{"compound": "reaction Ir(EtCp)* + O* → Ir* + cyclo[C(CH2CH3)(O)CHCHCHCH]* on Ir(111)", "method": "rev-vdW-DF2", "remark": "the saddle is only one stage's, and another may be higher; the barrier may be too low, as DFT didn't follow the whole path; DFT didn't follow the whole path", "r(Ir···C) of the scissile bond in the transition structure [Å]": 2.86, "d(C–O) at the transition state for the incipient bond [Å]": 1.46, "ν‡ (magnitude of the imaginary frequency, fixed slab) [1/cm]": 50, "net charge on the adsorbate at the saddle point (Bader partitioning) [e]": -0.62, "ΔZPE‡ (forward) [eV]": -0.02}